First-principles data

P replacing Si at the interface between Si(001) and SiO2, dimer interface model, 1.69×10¹⁴ per cm²
functional: r²SCAN
remark: energies inside the oxide are probably several eV too high; an idealized interface; this method failed its lab check
relative energy (O site in bulk-like SiO2 vs. main interface site): 1.59 eV